DFT results

Crystal  Symmetry  Case  Functional  Remark  Migration barrier (within the (001) plane) [eV]  Upper bound on the migration barrier (in all three dimensions) [eV]  Top of the highest hop in which the guest moves (above the lowest guest-vacancy pair) [eV]
tungsten silicide  I4/mmm  vacancy-mediated migration of cobalt, occupying the W lattice site, associated with a missing W atom  RPBE on r2SCAN geometries  not checked against measurements; an upper bound; activation energies built on it missed their lab check  6.18  6.63  3.31